DFT results

At the r2SCAN meta-GGA level, monoclinic Mn5O6 in No. 5 (remark: the magnetic order is undecided) shows a total magnetic moment per atom of 0.0 μB per atom.
According to r²SCAN+rVV10, rhombohedral Ca8Mn2Se3S7 in No. 166 has a calculated electronic band gap of 1.6 eV.
According to rev-vdW-DF2, alpha-CsPbI3 (remark: the crystal is unstable) has a reaction energy for release of solid iodine of 0.82 eV per I atom.
At the r²SCAN+rVV10 level, tetragonal NiGeI in No. 129 shows a total magnetic moment per atom of 0.0 μB per atom.
At the r2SCAN meta-GGA level, orthorhombic RhZn2 in No. 62 shows a density of states at the Fermi level of 0.316 per eV per atom.
At the r2SCAN meta-GGA level, monoclinic LiCo2Mn3O8 in No. 12 shows a calculated density of 5.03 g/cm³, an E_hull (compound itself excluded from the hull) of 1 meV/atom and a cohesive energy of 4.98 eV/atom.
At the r2SCAN meta-GGA level, hexagonal U2Ni3Si in No. 194 shows a formation energy per atom of -0.5 eV/atom.
Experiment gives AlSbI6 (monoclinic) a density of 4.39 g/cm³ (calculated from X-ray cell). According to r²SCAN+rVV10, monoclinic AlSbI6 in No. 12 has a calculated density of 4.48 g/cm³, an E_hull (compound itself excluded from the hull) of 5 meV/atom and a cohesive energy of 2.45 eV/atom.
According to r2SCAN meta-GGA, orthorhombic TaIr2 in No. 63 (remark: the magnetic order is undecided) has a largest atom-resolved magnetic moment of 0.15 μB, a volume magnetization μ_0M of 0.05 T, a magnitude of the spin polarisation of the Fermi-level density of states of 31 % and an energy of the lowest non-ferromagnetic order relative to the ferromagnetic state of 1.2 meV per magnetic atom.
According to HSE06 hybrid DFT, hexagonal RbMgVO4 in No. 173 has a calculated electronic band gap of 5.5 eV.
According to r²SCAN+U, orthorhombic CsZnNiF6 in No. 74 has a calculated density of 4.61 g/cm³.
According to r²SCAN+rVV10, tetragonal BaCrSiS4 in No. 82 has a calculated density of 3.35 g/cm³, an E_hull (compound itself excluded from the hull) of 80 meV/atom and a cohesive energy of 4.64 eV/atom.
According to r2SCAN meta-GGA, tetragonal Ti2FeGa8 in No. 123 has a largest atom-resolved magnetic moment of 1.68 μB, a volume magnetization μ_0M of 0.00 T, a magnitude of the spin polarisation of the Fermi-level density of states of 0.0 % and an energy of the lowest non-ferromagnetic order relative to the ferromagnetic state of -114 meV per magnetic atom.
According to r²SCAN+U, tetragonal CsFe2F7 in No. 127 has a calculated direct band gap of 3.94 eV.
According to DFT (PBE), triclinic Be2H2PO3(H2PO2)2(OH) in No. 1 has a V/N of 16 Å3/atom.
At the r²SCAN with spin-orbit coupling level, cubic KNaCaSn in No. 216 shows an electronic band gap E_g at the r²SCAN+SOC level of 0.93 eV.
At the DFT (PBE) level, Na2MnCl4 in Pbam shows a total magnetic moment per atom of 0.0 μB per atom.
At the HSE06 hybrid DFT level, cubic LiSiB in No. 216 shows a calculated electronic band gap of 0.7 eV.
According to DFT (PBE), tetragonal Ag2Be6S7 in No. 119 has a total magnetic moment per atom of 0.0 μB per atom.
According to r2SCAN meta-GGA, Fe8Pt in R-3 has a formation energy per atom of -0.1 eV/atom.
According to r2SCAN meta-GGA, tetragonal WFe4NiAl4 in No. 129 (remark: the magnetic order is undecided) has a total magnetic moment per atom of 0.0 μB per atom.
At the mBJ level, cubic CsPaS3 in No. 221 shows a calculated E_g (mBJ) of 1.42 eV.
According to r2SCAN meta-GGA, Sm2Rh2In in P4/mbm (remark: 4f moments left out) has a total magnetic moment per atom of 0.0 μB per atom.
At the r2SCAN meta-GGA level, trigonal CsK2P in No. 164 shows a total magnetic moment per atom of 0.0 μB per atom.
At the r²SCAN+rVV10 level, monoclinic BaAl2SiS6 in No. 9 shows a V/N of 23 Å3/atom.
When Rb2O2 (orthorhombic, Immm) is measured, the density is 3.8 g/cm³ (298 K). According to r2SCAN meta-GGA, hexagonal Rb2O2 in No. 194 (no spin) has a calculated density of 4.08 g/cm³ and a cohesive energy of 2.85 eV/atom.
According to HSE06 hybrid DFT, K2TlVS4 in I-42m has a calculated electronic band gap of 2.6 eV.
According to r2SCAN meta-GGA, rhombohedral Mg2AsI in No. 166 has a total magnetic moment per atom of 0.0 μB per atom.
According to HSE06 hybrid DFT, tetragonal BeMnSe2 in No. 122 has a calculated electronic band gap of 3.5 eV.
According to DFT (PBE), hexagonal LiBaAs in No. 194 has a total magnetic moment per atom of 0.0 μB per atom.
According to r2SCAN meta-GGA, hexagonal CsNaNi2H6 in No. 194 has a formation energy per atom of -0.1 eV/atom.
According to HSEsol, double perovskite Cs2BiCuCl6 has a total magnetic moment per atom of 0.0 μB per atom.